Computed values

crystal  symmetry  case  method  remark  result
Cr1 Mo2 S2 Se4  #156  Sb incorporated on the Se sublattice (site 2 of 4), 1-in-16 replacement  PBEsol+DMFT  doubtful: the cells may differ in a second way, such as a distortion that only some of them made, so their differences needn't come from the stated change  maximum PM-phase persistent d-shell moment 1.001 μB; maximum equal-time d-shell moment 2.244 μB
Bi1 In4  #12  (001)-oriented surface, 16.5 Å thin film  DFT-HSE06  -  computed bandgap 0.00 eV
Ba1 P1 Pd1  #109  (100)-oriented surface, 6.6 Å thin film  r²SCAN+SOC  -  specific surface energy 0.93 J/m^2
Mo1 S4 Ta1  #7  -  HSE06+D3(BJ)  doubtful: it includes the strain energy of another functional's geometry  E_f -1.16 eV per atom
Al5 Cu1 Ru4  #123  -  DFT-PBEsol  -  mean atomic volume 13.1 Å³/atom
TiSi2  C2/c  Be substituting for Si (12-fold site), 1 in 20  DFT-PBEsol  -  electronic density of states near the Fermi level (within about 0.4 eV) 0.263 states/eV per atom
RbSnCl2I  P-1  (110) surface, 4.6 Å film  r²SCAN+SOC  doubtful: it includes the strain energy of another functional's geometry  specific surface energy 0.08 J/m^2
ordered ZnS0.2Se0.6Te0.2  #160  (11-20)-oriented surface, 8.0 Å thin film  DFT-HSE06  -  specific surface energy 0.29 J/m^2
AlIn3Cu2  Fmm2  -  DFT (LDA)  doubtful: it includes the strain energy of another functional's geometry  E_mix (ref. Al2Cu and In2Cu, both I4/mcm) 46.14 meV atom⁻¹
tialite (aluminum titanate)  -  Ir incorporated on the Al sublattice, 1-in-12 replacement  DFT-HSE06  -  lattice parameter a 3.631 angstrom; b-axis length 9.363 angstrom; lattice parameter c 9.639 angstrom; mean distance between the dopant and its 6 nearest neighbours 2.028 angstrom; change in cell volume per atom 1.389 %
Ag2Cr2O7  C2/m  Nb substituting for Cr, 1 in 6  LDA+U  doubtful: the cells may be in different spin or electronic states, so their differences needn't come from the stated change  computed widest band gap in the vicinity of the Fermi level 0.949 eV; computed occupied-unoccupied gap 0.000 eV
ordered In0.5Ga0.5F3  #163  neutral In vacancy, pure-element reservoirs, 48-atom supercell  r²SCAN+D3(BJ)-ATM  doubtful: it includes the strain energy of another functional's geometry  formation energy 14.48 eV
Fe3 Pd5  #123  (110)-oriented surface, 7.6 Å thin film  DFT-r2SCAN  -  computed bandgap 0.00 eV
La1 Sb6 Y5  #12  Sr incorporated on the Y sublattice (site 3 of 3), 1-in-15 replacement  DFT-PBEsol  -  electronic density of states near the Fermi level (within about 0.4 eV) 0.224 states/eV per atom
Li1 Na1 S1  #129  Pb incorporated on the Na sublattice, 12.5% Pb-doped  DFT-r2SCAN  -  computed widest band gap in the vicinity of the Fermi level 1.718 eV; computed occupied-unoccupied gap 0.631 eV
ordered In0.375Ga0.125Al0.5N  #156  neutral Ga interstitial, pure-element reservoirs, 48-atom supercell  r²SCAN+rVV10  -  formation energy 5.44 eV